## trigonal lithium niobate, substitutional Cu impurity at the Nb site
HSE06 results
remark: this charge state isn't settled
distance from the Cu atom to its nearest neighbour, O (charge +4): 1.81 Å
displacement of the Cu atom from the lattice site (charge +4): 0.88 Å